When P incorporated on the Si sublattice in 3C-SiC (q = +1, defect density 1×10²⁰ cm⁻³, without phonon-carrier scattering) is calculated with HSE06 (partly with r²SCAN force constants) + T-matrix and Boltzmann transport (remark: the same calculation in r2SCAN missed its lab check on dopants that give free carriers), the average inverse relaxation time for phonon-defect scattering at 2 THz (mass term only) is 0.00071 ns⁻¹, the average inverse relaxation time for phonon-defect scattering at 3 THz (mass term only) is 0.0039 ns⁻¹, the average inverse relaxation time for phonon-defect scattering at 4 THz (mass term only) is 0.014 ns⁻¹, the average inverse relaxation time for phonon-defect scattering at 6 THz (mass term only) is 0.10 ns⁻¹, the average inverse relaxation time for phonon-defect scattering at 8 THz (mass term only) is 0.64 ns⁻¹ and the average inverse relaxation time for phonon-defect scattering at 12 THz (mass term only) is 2.1 ns⁻¹. We ran PBEsol (partly with r²SCAN force constants) + T-matrix and Boltzmann transport on Ta incorporated on the Ga sublattice in GaN (q = +2, defect density 1×10²⁰ cm⁻³, without phonon-carrier scattering) (remark: the same calculation in r2SCAN missed its lab check on dopants that give free carriers; from a small supercell, whose images affect the defect strongly) and found that its average inverse relaxation time for phonon-defect scattering at 1 THz (mass term only) is 0.14 ns⁻¹, its average inverse relaxation time for phonon-defect scattering at 1.5 THz (mass term only) is 0.90 ns⁻¹, its average inverse relaxation time for phonon-defect scattering at 2 THz (mass term only) is 4.1 ns⁻¹, its average inverse relaxation time for phonon-defect scattering at 3 THz (mass term only) is 81 ns⁻¹, its average inverse relaxation time for phonon-defect scattering at 4 THz (mass term only) is 65 ns⁻¹ and its average inverse relaxation time for phonon-defect scattering at 6 THz (mass term only) is 30 ns⁻¹. When Mn incorporated on the Mg sublattice in MgO (q = +2, S = 3/2, without phonon–carrier scattering, n_def = 1×10²⁰ cm⁻³) is calculated with HSE06 (partly with r²SCAN force constants) + T-matrix and Boltzmann transport (remark: the same calculation in r2SCAN missed its lab check on dopants that give free carriers; leaves out scattering by the defect's spin or reorientation), the average inverse relaxation time for phonon-defect scattering at 2 THz (mass term only) is 0.17 ns⁻¹, the average inverse relaxation time for phonon-defect scattering at 3 THz (mass term only) is 1.1 ns⁻¹, the average inverse relaxation time for phonon-defect scattering at 4 THz (mass term only) is 5.8 ns⁻¹, the average inverse relaxation time for phonon-defect scattering at 6 THz (mass term only) is 120 ns⁻¹, the average inverse relaxation time for phonon-defect scattering at 8 THz (mass term only) is 42 ns⁻¹ and the average inverse relaxation time for phonon-defect scattering at 12 THz (mass term only) is 17 ns⁻¹. We ran PBEsol (partly with r²SCAN force constants) + T-matrix and Boltzmann transport on Se incorporated on the N sublattice in AlN (q = +1, defect density 1×10²⁰ cm⁻³, without phonon-carrier scattering) (remark: the same calculation in r2SCAN missed its lab check on dopants that give free carriers) and found that its average inverse relaxation time for phonon-defect scattering at 2 THz (mass term only) is 0.96 ns⁻¹, its average inverse relaxation time for phonon-defect scattering at 3 THz (mass term only) is 6.9 ns⁻¹, its average inverse relaxation time for phonon-defect scattering at 4 THz (mass term only) is 40 ns⁻¹, its average inverse relaxation time for phonon-defect scattering at 6 THz (mass term only) is 160 ns⁻¹, its average inverse relaxation time for phonon-defect scattering at 8 THz (mass term only) is 61 ns⁻¹ and its average inverse relaxation time for phonon-defect scattering at 12 THz (mass term only) is 100 ns⁻¹.